Calculated properties

Within r2SCAN meta-GGA, VRh₈ (space group I4/mmm) (at a pressure of 9 GPa) is found to have an average volume per atom of 13.2 Å³/atom. LiAgWO₄ (space group I-4) was studied in MACE-MPA-0 (machine-learned potential) (remark: without LO-TO splitting), where its maximum zone-center phonon frequency (no LO-TO splitting) equals 842 cm^-1. NbCo₂Al₃ (space group P4/mmm) was studied in SevenNet-0 (machine-learned potential), where its average volume per atom equals 13.4 Å³/atom. Within PET-OMat-S (machine-learned potential), RuPdAs (space group F-43m) is found to have an average volume per atom of 16.2 Å³/atom. PbCrF₆ (space group I4/mmm) (fixed PbMoF₆ cell) was studied in r2SCAN meta-GGA, where its average nearest-neighbor distance ⟨d_NN⟩ equals 1.913 Å and its mean distance d_avg of the 6 nearest atoms from the Cr site equals 1.838 Å. Within DFT (PBEsol), Na2OsRuF12 (space group C2) (remark: doubtful: the run may have ended in a false, metastable or unconverged electronic or spin state) is found to have a largest on-site spin moment of 0.000 μB. Within DFT (PBEsol), La2NiZrO6 (space group R-3) (on the lattice of La2NiTiO6) is found to have a largest on-site spin moment of 1.529 μB. Within mBEEF, Cr2TiNbN4 (space group Cm) (remark: doubtful: it includes the strain energy of another functional's geometry) is found to have an E_form of -1.06 eV atom⁻¹. Within WC, Sr2RhCdN (space group P4/mmm) is found to have a K_0 of 76 GPa. Within DFT (PBEsol), TaV₂Ni₆Zn₃ (space group Cmmm) is found to have an E_form of -0.26 eV atom⁻¹. Pu₂SOF₂ (space group P-4m2) (P-4m2 configuration, 67% heteroatomic pairs) was studied in r2SCAN meta-GGA, where its largest on-site spin moment equals 4.571 μB and its E_rel (reference: P-4m2 ordering, 33% unlike pairs) equals -153.8 meV/atom. SnGe₃Si₁₀ (space group R3m) ((0001) plane strained biaxially by -1%) was studied in DFT (PBEsol), where its average volume per atom equals 21.1 Å³/atom.